Calculated properties

Within HSE06 hybrid DFT, ZnPdTeO$_{6}$ (P-31c) is found to have an ε$_{∞}$ of 5.21, a refractive index of 2.28, an optical birefringence of 0.440, a sub-bandgap reflectance of 0.153 and an electronic dipole polarizability of 14.0 Å³ per formula unit.
B2 PrHg was studied in r2SCAN meta-GGA, where its F$_{vib}$(50 K) equals 9 meV atom⁻¹, its F$_{vib}$(100 K) equals -2 meV atom⁻¹, its F$_{vib}$(200 K) equals -42 meV atom⁻¹, its F$_{vib}$(298 K) equals -94 meV atom⁻¹, its F$_{vib}$(600 K) equals -298 meV atom⁻¹ and its F$_{vib}$(1000 K) equals -630 meV atom⁻¹.